DFT results

According to HSE06, CaMnIrGe2 (100) (#119) (4.0 Å film) has a net magnetic moment μ of 0.91 Bohr magnetons per atom.

At the r2SCAN level, V2CrCo (P4/mmm) (remark: doubtful) shows a net magnetic moment μ of 0.27 Bohr magnetons per atom.

According to HSE03, RbTiSe2 (#15) has a net magnetic moment μ of 0.25 Bohr magnetons per atom.

According to r2SCAN+rVV10, the (11-20) surface of Rh3NiGa2 (P-3m1) (4.2 Å film) has a net magnetic moment μ of 0.33 Bohr magnetons per atom.

At the r2SCAN level, Fe2Co2Pd (I4/mmm) shows a net magnetic moment μ of 1.95 Bohr magnetons per atom.

According to r2SCAN, MnFeSn4 (#97) has a net magnetic moment μ of 0.75 Bohr magnetons per atom.

According to r2SCAN+SOC, VTeSe4 (#12) has a net magnetic moment μ of 0.18 Bohr magnetons per atom.

At the HSE06 level, TiV2NbO8 (Pm) shows a net magnetic moment μ of 0.25 Bohr magnetons per atom.

According to PBEsol, CeSbTe (101) (#129) (7.8 Å film) has a net magnetic moment μ of 0.26 Bohr magnetons per atom.

At the PBEsol level, Co2Cu3Al2 (11-20) (#160) (5.2 Å film) shows a net magnetic moment μ of 0.41 Bohr magnetons per atom.

At the HSE06 level, the (001) surface plane of ferberite (FeWO4) (4.9 Å film) shows a net magnetic moment μ of 0.67 Bohr magnetons per atom.

At the r2SCAN+rVV10 level, VSe2 (#160) shows a net magnetic moment μ of 0.33 Bohr magnetons per atom.

At the HSE06 level, the (110) surface of Mn2CoSb (F-43m) (6.3 Å film) shows a net magnetic moment μ of 2.50 Bohr magnetons per atom.

At the rVV10 level, MnTeMoO6 (#18) (remark: not the ground state) shows a net magnetic moment μ of 0.56 Bohr magnetons per atom.

At the r2SCAN0 level, TiCr2MnO8 (#8) shows a net magnetic moment μ of 0.58 Bohr magnetons per atom.

According to HSE06+D3(BJ), NbV2S6 (#162) has a net magnetic moment μ of 0.33 Bohr magnetons per atom.

According to LDA, a (100) film of YMnSiN (about 7 Å thick (on the ordered crystal's own axes), with Fe for the outermost Mn) has a net magnetic moment μ of 0.37 Bohr magnetons per atom.

At the r2SCAN level, Hf2NiAg3 (110) (#99) (9.7 Å film) shows a net magnetic moment μ of 0.05 Bohr magnetons per atom.

According to PBEsol, LiCeSn2 (Cmcm) has a net magnetic moment μ of 0.24 Bohr magnetons per atom.

According to PBEsol, MoGaO3 (010) (#15) (9.1 Å film) (remark: not the ground state; doubtful: the cell's symmetry or starting geometry may have kept it from a lower structure) has a net magnetic moment μ of 0.20 Bohr magnetons per atom.

At the PBEsol level, the (10-10) surface of Mg2Eu (P63/mmc) (16.2 Å film) shows a net magnetic moment μ of 2.45 Bohr magnetons per atom.

According to HSE06, VPd5Au2 (100) (#139) (5.9 Å film) has a net magnetic moment μ of 0.22 Bohr magnetons per atom.

At the r2SCAN level, Cr4SnS8 (110) (#216) (10.6 Å film) shows a net magnetic moment μ of 0.82 Bohr magnetons per atom.

At the vdW-DF-cx+SOC level, a (001) film of Fe3Pt2 (about 9 Å thick ({100} on the underlying cubic axes), with Co for the outermost Fe) shows a net magnetic moment μ of 1.49 Bohr magnetons per atom.